Simulation summary

Within HSE06 hybrid DFT, Au2As3 (C2/m) is found to have a computed band gap of 0.3 eV.
Within GGA-PBE, WTeMo2O12 (Cm, monoclinic) is found to have a computed band gap of 0.5 eV.
A sheet of BiSbTe3 (P2_1/m, monoclinic) (2-layer) was studied in HSE06@PBE, where its computed band gap equals 0.7 eV.
GePbSi2C3Sn (Pm, monoclinic) was studied in GGA-PBEsol, where its computed band gap equals 0.0 eV.
Li2GaAlO4 (010) (C2/m, monoclinic) (t_film = 5.7 Å) was studied in HSE06@PBE, where its computed band gap equals 4.8 eV.
Al2PAs (P1, triclinic) was studied in RPBE, where its computed band gap equals 1.5 eV.
Within r2SCAN meta-GGA, a sheet of SnPt2S2Se4 (C2, monoclinic) (1L) is found to have a computed band gap of 1.9 eV.
HgZnS2 (11-20) (R3m, rhombohedral) (t_film = 7.9 Å) was studied in HSE06@PBE, where its computed band gap equals 2.3 eV.
A sheet of WMoO6 (Pmc2_1, orthorhombic) (1L) was studied in GGA-PBE, where its computed band gap equals 1.1 eV.
SiGe3N4O2 (P1, triclinic) was studied in HSE06@PBE, where its computed band gap equals 4.8 eV.
Within GGA-PBEsol, Si-I is found to have a computed band gap of 0.5 eV. In the lab, it shows a band gap of 1.1 eV (bulk).
rock-salt NaF was studied in GGA-PBE, where its computed band gap equals 6.3 eV. Measurements on it find a band gap of 11.5 eV (approximate value).